Calculated properties

Q: What does LAK with a full core hole on r²SCAN geometries give for an O atom (of a hydroxyl; neighbours Ga at 1.88 Å (which has 4 O), Ga at 2.12 Å (5 O), In at 2.39 Å (6 O); H at 0.999 Å; 1.0 Å from the defect) at interstitial H (charge +1; as a hydroxyl; nearest metals Ga at 2.3 Å, Ga at 2.3 Å, Ga at 2.5 Å, Ga at 2.9 Å and In at 3.2 Å) in amorphous In-Ga oxide (In:Ga = 1:1) (1 eV broadening, energy scale calibrated to ZnO's measured peak) (remark: not checked against measurements; a learned potential made the glass)?
A: The σ_peak (O K-edge absorption, 1st of 3 peaks) is 0.80 Mb, the maximum cross-section σ_max of O K-edge absorption peak 2 of 3 is 1.30 Mb and the photoabsorption cross-section σ at the 3rd of 3 O K-edge peaks is 1.17 Mb.

Q: What does RPBE-D3//r²SCAN+rVV10 give for AlCl₃ adsorbed on fluorinated β-Ga₂O₃(010) with 2.9 terminal and 8.7 bridging F per nm² (coverage 0.73 per nm², intact) (remark: not checked against measurements; counts from the monomer, though the vapour can be largely dimers; the surface is metastable, as it has a lower form)?
A: The ΔE_ads (negative means binding) is -1.82 eV.